DFT results

Crystal; Symmetry; Case; Theory; Remark; Result
rhombohedral Sr3IrO6(11-20) surface; R-3; O (out of SrO2) termination above 2 Sr, from the bulk band edges; r2SCAN meta-GGA; -; electron affinity 2.78 eV
cubic TmNi4Cd(111) surface; F-43m; a half layer of Cd termination above Ni; r2SCAN meta-GGA; -; work function 4.04 eV
orthorhombic CsLiSO4; Pnma; V_Cs defect, in the growth limit that most favours this defect; r²SCAN with HSE06 band edges; "further charges may be stable; The perfect crystal gains by a distortion that a defect or a carrier set off in another calculation, so it is probably unstable at 0 K, and these numbers are for the undistorted form"; formation energy with Fermi level in mid gap -0.80 eV
AgGeSiP3; Cm; P on Si's site; r²SCAN with HSE06 band edges; -; "unpaired electrons (charge 0) 1; unpaired electrons (charge -1) 0.00"